1. NbW4C5 (Amm2): PBEsol resistivity ρ at 300 K 15.0 micro-ohm cm
2. PdPtRhNb (I-4m2), lattice parameters set to NbRhPtCu values: PBEsol resistivity ρ at 300 K 15.7 micro-ohm cm
3. Ru5Pt3 (Amm2): PBEsol resistivity ρ at 300 K 20.3 micro-ohm cm
4. Al2LaPtGa (I4mm): PBEsol resistivity ρ at 300 K 28.7 micro-ohm cm
5. PdBaSb (P-6m2): r²SCAN (remark: doubtful: two programs disagree under PBEsol) resistivity ρ at 300 K 29.6 micro-ohm cm
6. Ca2PdAl3 (R-3m): PBEsol resistivity ρ at 300 K 14.7 micro-ohm cm
7. Zn2Ag3Ca (Cmmm): PBEsol resistivity ρ at 300 K 9.6 micro-ohm cm
8. W3Ta4 (P6/mmm): r²SCAN resistivity ρ at 300 K 34.7 micro-ohm cm
9. Ni3Mo (P6_3/mmc): PBEsol resistivity ρ at 300 K 29.8 micro-ohm cm
10. Zr4C3N (Pm-3m), lattice parameters set to Ti4C3N values: PBEsol resistivity ρ at 300 K 7.2 micro-ohm cm
11. TaZr2Si6 (C222): r²SCAN resistivity ρ at 300 K 16.2 micro-ohm cm
12. Cu2Ta (I4/mmm): PBEsol resistivity ρ at 300 K 16.8 micro-ohm cm
13. HfTi2C2N (P3m1): r²SCAN resistivity ρ at 300 K 13.3 micro-ohm cm
14. Al2Pt2La (P4/mmm), lattice parameters set to LaPt2Zn2 values: PBEsol resistivity ρ at 300 K 21.2 micro-ohm cm
15. NaSrBa2 (P4mm), lattice parameters set to Ba2SrCa values: r²SCAN resistivity ρ at 300 K 63.8 micro-ohm cm
16. RuCu2 (Cmcm): PBEsol resistivity ρ at 300 K 22.6 micro-ohm cm